Simulation summary

When TiZrWN$_3$ (space group P-6) is calculated with AM05, the theoretical band gap E$_g$ is 0.0 eV.

We ran mTASK on CaInAlS4 (space group Cmcm) and found that its theoretical band gap E$_g$ is 3.2 eV.

We ran vdW-DF2 on LuAuSi (space group P6$_3$mc) (at the lattice parameters of LaAuSi) and found that its theoretical band gap E$_g$ is 0.0 eV.

We ran HSE06 hybrid DFT on TiCoGe (space group P6$_3$/mmc) (at the lattice parameters of MnCoGe) and found that its theoretical band gap E$_g$ is 0.0 eV.

Measurements on Ru2Si3 (Pbcn) find a band gap of 1.1 eV (300 K). We ran DFT-LDA on Ru2Si3 (space group I4/mmm) and found that its theoretical band gap E$_g$ is 0.0 eV.

When LaMo2Si2C (space group P4/mmm) (+1.6% uniaxial strain along [110]) is calculated with HSE06 hybrid DFT, the theoretical band gap E$_g$ is 0.0 eV.

When Cs$_2$PbZn$_2$Se$_4$ (space group C2/m) is calculated with TASK, the theoretical band gap E$_g$ is 2.4 eV.

When MoSnS$_2$Se$_2$ (space group P-6m2) is calculated with BEEF-vdW (remark: doubtful: it relaxed to a cell whose proportions differ from the given one's by over 8%), the theoretical band gap E$_g$ is 0.0 eV.

We ran mBJ on Ba$_2$ZnF$_6$ (space group P-3m1) (+1.5% uniaxial strain parallel to [0001]) and found that its theoretical band gap E$_g$ is 7.5 eV.

When In$_2$AlAs$_2$Bi (space group Cm) (at the lattice parameters of In$_2$AlAs$_2$Sb) is calculated with GGA-PBEsol, the theoretical band gap E$_g$ is 0.0 eV.

When Cl (space group P21/c) (at 1.5 GPa) is calculated with QSGW, the theoretical band gap E$_g$ is 5.8 eV.

Measurements on GeTe2 (phase not stated) find an optical gap of 0.84 eV (film, annealed at 80 °C, partly crystallised, Tauc plot). We ran TPSS on germanium ditelluride (space group P-3m1) and found that its theoretical band gap E$_g$ is 0.0 eV.

When ordered In$_{0.2}$Al$_{0.8}$Sb (space group I-4) (at the lattice parameters of GaAl$_4$Sb$_5$) is calculated with HSE06 hybrid DFT, the theoretical band gap E$_g$ is 1.7 eV.

We ran AM05 on PtAg (space group R-3m) (at the lattice parameters of PtPd) and found that its theoretical band gap E$_g$ is 0.0 eV.

We ran PBEsol+DMFT on CoPdCu$_2$N (space group P4/mmm) ((001)-plane biaxial strain: -1.5%) and found that its theoretical band gap E$_g$ is 0.0 eV.

When CsY2TlSe4 (space group P-6m2) (-0.5% uniaxial strain along [0001]) is calculated with GGA-PBEsol, the theoretical band gap E$_g$ is 1.3 eV.